formula; symmetry; case; theory; result
orthorhombic GeSn; Pmma; -; TPSS; mean density of states in a window of roughly ±0.2 eV centred on E_F 0.099 states/eV per atom
trigonal SnGe3C2; P3m1; under biaxial strain of +0.8% in the (0001) plane; HSE06; "mean density of states in a window of roughly ±0.2 eV centred on E_F 0.082 states/eV per atom; elastic strain energy 1.672 meV atom⁻¹; average in-plane normal stress (+ tensile, − compressive) 2.006 GPa"
tetragonal Ni3Nb2Mg; P4/mmm; under biaxial strain of +0.8% in the (001) plane; PBEsol; "mean density of states in a window of roughly ±0.2 eV centred on E_F 0.736 states/eV per atom; elastic strain energy 1.346 meV atom⁻¹; average in-plane normal stress (+ tensile, − compressive) 1.715 GPa"
orthorhombic Al4CuPdSc2; Amm2; same cell size and shape as Y2PdCuAl4; HSE06; mean density of states in a window of roughly ±0.2 eV centred on E_F 0.252 states/eV per atom
monoclinic Ga3IrY2; Cm; -; LDA; mean density of states in a window of roughly ±0.2 eV centred on E_F 0.559 states/eV per atom
NiAl2; Cmmm; -; LDA; mean density of states in a window of roughly ±0.2 eV centred on E_F 0.417 states/eV per atom
cubic Ni3MgS4; P-43m; +1.5% shear, axes [001] and [110]; r2SCAN; "mean density of states in a window of roughly ±0.2 eV centred on E_F 0.788 states/eV per atom; elastic strain energy 0.286 meV atom⁻¹; shearing stress (τ) 0.346 GPa"
orthorhombic MoW; Cmmm; same cell size and shape as TaMo; SCAN+rVV10; "mean density of states in a window of roughly ±0.2 eV centred on E_F 0.484 states/eV per atom; average electron speed at the Fermi level 8.003 10⁵ m/s"